First-principles data

At the r²SCAN level, monoclinic HfO2, space group P21/c, doped with scandium (12.5% of cation sites) and containing 3.12% compensating oxygen vacancies (Hf28Sc4O62 SQS supercell, one configuration, matched to the polar phase's (111) plane at +2% biaxial strain, own lowest-energy orientation) (remark: not checked against measurements) shows a shortest pseudocubic lattice parameter of 4.963 angstrom, an intermediate pseudocubic lattice constant of 5.118 angstrom and a longest pseudocubic axis of 5.306 angstrom.